Computed values

compound; symmetry; system; method; remark; result
the gas-phase dissociative electron attachment e⁻ + AsMe2(SMe) → AsMe2⁻ + SMe; -; -; ωB97M-V//ωB97X-D3(BJ); not checked against measurements; thermochemical threshold energy at 0 K 1.94 eV
cleavage of the In–Sb bond by H₃PO₄ in water for the In(OH)₂(H₂O)-SbH₂ cluster model of InSb; -; with 3 extra explicit water molecules and 1 M etchant, route where the new group first attaches to the metal; LC-ωPBE-D3(BJ)/SMD//B3LYP-D4; "this method missed its lab check; includes the metal's uptake of water; the metal may hold too few waters"; Gibbs energy of the product complex relative to the separated reactants (25 °C) 2.2 kJ/mol
amorphous phase of In-Ga-Zn-O with 2:1:3 cation stoichiometry; -; "O atom (bonded to 2 Ga and 1 Zn; 3.49 Å from the defect) at interstitial H (charge +1; as a hydroxyl; nearest metals Zn at 2.3 Å, Zn at 2.4 Å, Ga at 2.5 Å, In at 2.9 Å and In at 2.9 Å)"; HSE06 on r²SCAN geometries; "such values missed their lab check; a learned potential made the glass"; quadrupole coupling C_Q of ¹⁷O 3.99 MHz
pristine p(2×2)-reconstructed Si(100) with buckled dimers; -; "C atom (in C6H16NSi; bonded to 3 H and C; one of 4 alike) of reacted SiH3(NiPr2) (split into C6H16NSi (on Si) and H (on Si)), surface coverage 0.85 nm⁻²"; HSE06 ΔSCF on r²SCAN+rVV10 geometries; "not checked against measurements; other products may be lower"; core-level C 1s binding-energy shift (relative to C bonded to 3 H and C in gaseous SiH3(NiPr2)) 0.17 eV
amorphous phase of In-Ga-Zn-O with 4:2:3 cation stoichiometry; -; O atom (neighbours Zn at 1.98 Å (which has 4 O), Zn at 2.00 Å (4 O), In at 2.13 Å (6 O), Zn at 2.16 Å (5 O)), pristine, quenched model 4, 1 eV broadening, energies calibrated against the measured ZnO peak; r²SCAN with half a core hole; "not checked against measurements; a learned potential made the glass"; "peak cross-section of the O K-edge absorption (1st of 2 peaks) 1.10 Mb; peak cross-section of the O K-edge absorption (2nd of 2 peaks) 0.88 Mb"
adsorbate-free Ni(111) surface; -; ordered monolayer of the thiol C4H10S (R-SH → RS* + ½ H2, R = butyl); r²SCAN+rVV10 on rev-vdW-DF2 geometries; this kind of calculation missed its lab check; packing density with the lowest energy per molecule (out of 3.85, 4.81 and 5.5) 3.85 molecules/nm²
Pd at the bcc Mo Σ13 (510)[001] symmetric tilt boundary; -; replacing molybdenum 3.0 Å from the grain-boundary plane, one solute atom for every 0.76 nm²; r2SCAN meta-GGA; this method missed its lab check; segregation energy from a substitutional site in bulk Mo (negative if bound) -0.33 eV
non-crystalline In-Zn oxide of metal composition In:Zn = 2:1; -; O atom (bonded to 4 In at 2.14 to 2.28 Å) (the 2nd highest in coupling of 3 such), pristine, quenched model 1; LAK on r²SCAN geometries; "such values missed their lab check; a learned potential made the glass"; quadrupole coupling C_Q of ¹⁷O -1.43 MHz
ZnO(101̄0)-supported Au_2 (clean surface, wurtzite phase); -; before reaction with the surface; DFT (PBEsol); the same calculation in r2SCAN+rVV10 missed its lab check; energy of the heaped or upright form less the flat-lying form 0.78 eV
amorphous HfO₂ with 6.7×10¹⁴ OH/cm²; -; "reaction Ru(tmm)(CO)3 → Ru(tmm)(CO)2* + CO (Ru(tmm)(CO)3 = tricarbonyl(trimethylenemethane)ruthenium) at a full inhibitor layer of ethanol (bound by EtOH + OH* → C2H5O* + H2O; 5.9 per nm²), less one molecule per cell,, A = 1.19 nm² per cell"; r²SCAN+rVV10; one patch of a glass that a learned potential made; "Bader charge of the reacting O atom at the transition state -1.30 e; Bader charge of the reacting Ru atom at the transition state 0.85 e; Bader charge of the reacting C atom at the transition state 1.06 e"
InGaZnO₄; P2/m; Li_Zn center, ordered cations, spin moment of 1 μB in the 0 charge state and 0 μB in the -1 charge state; HISS; such barriers missed their lab check, and real ones can be far lower; classical capture barrier from the configuration-coordinate curves (electron capture at charge 0) 0.44 eV
CaF₂ surface with (111) orientation; -; reaction CaCl* + F* + SiCl4(g) → CaCl2* + SiFCl3(g) at a top Ca atom (originally bonded to 7 F), surface area of 1.52 nm² per cell; RPBE//r²SCAN+rVV10; not checked against measurements; reaction energy of the ligand's uptake -0.37 eV
Ir(111) surface with a 1/4 ML (2×2) oxygen overlayer in fcc hollow sites; -; O atom (bonded to N) of intact adsorbed N2O, surface coverage 0.98 nm⁻²; r²SCAN+rVV10; at best metastable, as a reacted form is lower; "bond length O-N 1.18 Å; height above the adsorbate-free surface's top heavy atom 3.1 Å"
gas-phase dissociation SiEt(NMe2)2⁺ → Si(NMe2)2⁺ + C2H5; -; -; ωB97M-V//ωB97X-D3(BJ); not checked against measurements; dissociation energy at 0 K 4.05 eV
the gas-phase dissociative electron attachment e⁻ + POF2 → POF⁻ + F; -; -; r²SCAN-D4//ωB97X-D3(BJ); not checked against measurements; thermochemical threshold energy at 0 K 2.62 eV
bare Ru(0001) as against amorphous HfO₂ with 6.7 × 10¹⁴ OH/cm²; -; "initial uptake of HfCl4 after the inhibitor thiophene (100 Pa; a layer with a one-molecule gap in each cell wherever it stays), 10 Pa precursor partial pressure"; transition-state theory on rev-vdW-DF2//r²SCAN+rVV10 (no better than guessing on published processes); "this method missed its lab check on sticking probabilities; first steps on ideal surfaces, not a film's selectivity; one patch of a glass that a learned potential made; this approach missed its lab check on selectivity; uptake on HfO2 may be too high; uptake on Ru(0001) may be too high"; "log10 of the uptake rate on Ru(0001) over that on HfO2 (150 °C) 0.0; log10 of the uptake rate on Ru(0001) over that on HfO2 (250 °C) 0.0; log10 of the uptake rate on Ru(0001) over that on HfO2 (350 °C) -0.9"
hydroxylated α-cristobalite SiO₂(101) with 4.9 single silanols per nm²; -; "reaction O-Hf(C5H5)(NMe2)(OH)* + H2O → O-Hf(C5H5)(OH)2* + HNMe2 (co-reactant's ligand exchange; following O-H* + HfCp(NMe2)3 → O-Hf(C5H5)(NMe2)2* + HNMe2 and then O-Hf(C5H5)(NMe2)2* + H2O → O-Hf(C5H5)(NMe2)(OH)* + HNMe2; the grafted Hf is bonded to one O of the surface), A = 1.63 nm² per surface cell"; HSE06-D3(BJ)//r²SCAN+rVV10; r2SCAN+rVV10 missed its lab check on barriers; "activation barrier (from the adsorbed state) 0.35 eV; transition-state energy (relative to the separated reactants) -0.36 eV; reverse barrier (from the adsorbed products) 0.92 eV; overall barrier (largest rise from any state to a later one, desorption included) 0.74 eV"
hydroxylated monoclinic ZrO₂ (1̄11) surface with a bridging OH density of 4.5 nm⁻²; -; "reaction O-H* + Hf(NMe2)4 → O-Hf(NMe2)3* + HNMe2 (Hf(NMe2)4 = tetrakis(dimethylamido)hafnium) at a full inhibitor layer of aniline (bound by aniline + OH* → C6H6N* + H2O; 2.3 per nm²), A = 1.33 nm² per cell"; rev-vdW-DF2//r²SCAN+rVV10; not checked against measurements; "reaction energy (from the separated reactants to the adsorbed products) -1.19 eV; reaction energy (from the separated reactants to the separated products) -0.84 eV"
zinc-blende InP; F-43m; Si on In's site next to a vacancy of In, charge -2, Cs symmetry; RPBE at r²SCAN's lattice; further local modes may be missing; mean distance from Si to 4 P neighbours (for the defect's Si, 64-site cell, one k-point) 2.310 Å
an isolated pair of neutral N and Ru atoms; -; lowest electronic state found, the interaction energy over the bare nuclei's repulsion; scalar-relativistic r²SCAN; not checked against measurements; "screening function (0.45 Å apart) 0.0859; screening function (0.5 Å apart) 0.0709; screening function (0.6 Å apart) 0.0476; screening function (0.7 Å apart) 0.0302; screening function (0.8 Å apart) 0.0185; screening function (0.9 Å apart) 0.0110"
amorphous phase of In-Ga-Zn-O with 1:1:4 cation stoichiometry; -; "Zn atom (bonded to 4 O; 3.44 Å from the defect) at an O vacancy holding one H (charge -1; as H on metal; the missing O was bonded to 4 Zn; nearest metals Zn at 1.9 Å, Zn at 2.1 Å, Zn at 2.1 Å, Zn at 2.8 Å and Zn at 3.0 Å)"; LAK on r²SCAN geometries; "such values missed their lab check; a learned potential made the glass; it may ionize in a larger cell; metals trap two of the electrons, and in HSE06 such forms are almost never as stable as charge +1"; quadrupole coupling C_Q of ⁶⁷Zn 24.6 MHz
zinc blende GaN with Zn on 4.17% of the cation sites and Ta on 2.08% of the cation sites; -; stress-free, one quasi-random Ga45Zn2TaN48 cell; r2SCAN meta-GGA; not checked against measurements; energy relative to the wurtzite phase 23.2 meV per formula unit
β-Si3N4; P63/m; C on N's site next to Ge on Si's site, charge +1, C1 symmetry; RPBE at r²SCAN's lattice; -; bond length C-N (at the defect) 1.654 Å
excess P atom in non-crystalline Ta₂N; -; initial guess: largest voids, structure relaxed, mean across sites; PBEsol on r²SCAN geometries; "not checked against measurements; a learned potential made the glass; the glass settled further at some sites"; solution energy (against bulk P) -2.15 eV
Al; Fm-3m; Ti-F pair (Ti on Al's site and F off-centre on a vacant Al site), 108-site supercell, 4.19 Å apart, on lattice sites 2.82 Å apart, sharing no host neighbours, F beside 3 Al; r2SCAN meta-GGA; -; "shortest F-Al distance 1.94 Å; displacement of F off the lattice site 1.58 Å"
gaseous Zr(OEt)2; -; name: diethoxozirconium; r²SCAN-D4//ωB97X-D3(BJ); not checked against measurements; anion vertical detachment energy 0.54 eV
second intermediate in the aqueous cleavage of the Si-O bond of Si(OSiH3)F2-OSiH3 (a cluster model of SiO2) by water (helped by HF); -; "3 further explicit waters, etchant at 1 mol/L, associative path; at this point: adduct"; B3LYP-D4/C-PCM; -; Si-O distance (bond to the leaving group) 1.673 Å
gas-phase dissociative electron attachment e⁻ + AlH3(OMe2) → AlH3⁻ + Me2O; -; -; PBE0-D3(BJ)//ωB97X-D3(BJ); not checked against measurements; thermochemical threshold energy at 0 K 0.46 eV
amorphous phase of In-Ga-Zn-O with 1:3:2 cation stoichiometry; -; O atom (bonded to 3 Ga at 1.85 to 2.05 Å), pristine, quenched model 2; r2SCAN meta-GGA; "such values missed their lab check; a learned potential made the glass"; "quadrupole coupling C_Q of ¹⁷O 3.70 MHz; field-gradient asymmetry η 0.39"
amorphous phase of In-Ga-Zn-O with 10:1:1 cation stoichiometry; -; "In atom (bonded to 5 O; 3.69 Å from the defect) at interstitial H (charge +1; as a hydroxyl; nearest metals In at 2.6 Å, In at 2.6 Å, In at 3.0 Å, In at 3.1 Å and In at 3.2 Å)"; r2SCAN meta-GGA; "not checked against measurements; a learned potential made the glass; includes a lasting rearrangement of the glass; without the cell's charged background, about 0.2 eV higher per unit of positive charge; with the core hole its sign may differ"; "initial-state In 1s binding-energy shift (relative to its element's mean in the defect-free film) 0.02 eV; initial-state In 1s binding-energy shift (relative to the same atom without the defect) -0.02 eV"
the aqueous equilibrium [Ge(OH)5]⁻ + C4H6O6 ⇌ [Ge(C4H4O6)(OH)3(H2O)]⁻ + H2O; -; ligand, in any protonation state: L-tartrate; ωB97M-V/SMD//B3LYP-D4 with 12 explicit outer waters plus a DLPNO-CCSD(T) correction found without them; not checked against measurements, and ωB97M-V/SMD's mean absolute error on binding constants is 1.8 log units; log10 of the equilibrium constant at 25 °C 10.7
amorphous SiOCN with 11% H and one added Ru atom; -; net charge +3, Fermi energy at midgap, cell average over ground-state sites; DD-PBE0 on r²SCAN geometries; "not checked against measurements; the glass is a bond-switching model"; solution energy (against a free Ru atom) 3.19 eV